Formula  Symmetry  System  Functional  Result
Ag-Al compound AgAl  R-3m, no. 166  -3% uniaxial deformation along [1-100], cell otherwise fixed  MACE-MPA-0 (machine-learned potential)  energy relative to the unstrained cell 5.198 meV/atom; uniaxial stress, positive in tension -3.578 GPa
ordered Ge₁.₅Si₁.₅N₄  R3, no. 146  +2.25% (0001) biaxial strain  DFT-LDA  energy relative to the unstrained cell 16.56 meV/atom; mean in-plane stress, positive in tension 11.40 GPa
ordered Si₀.₅Ge₂.₅N₄  Cc, no. 9  -1.6% (001) biaxial strain  DFT (r2SCAN)  energy relative to the unstrained cell 7.606 meV/atom; mean in-plane stress, positive in tension -6.415 GPa
ZrTi3V2N6  Pmm2  -0.8% biaxial strain in the (001) plane  PET-MAD-S 1.6 (machine-learned potential)  energy relative to the unstrained cell 1.895 meV/atom; mean in-plane stress, positive in tension -3.951 GPa